First-principles data

amorphous SiO₂ with 4.1 OH/nm², band of the antisymmetric Si-O stretch of O bonded to two Si (one mode per cell) at the reacting site before the step O-H* + O-SiMe2(NMe2)* → (O)2SiMe2* + HNMe2 (earlier: SiMe2(NMe2)2 binds at O-H and loses NMe2 as HNMe2), 1.5 nm² supercell by rev-vdW-DF2 (remark: such values missed their lab check in r2SCAN+rVV10; one small patch, and a learned potential made the glass) -> harmonic normal-mode frequency 1016 cm⁻¹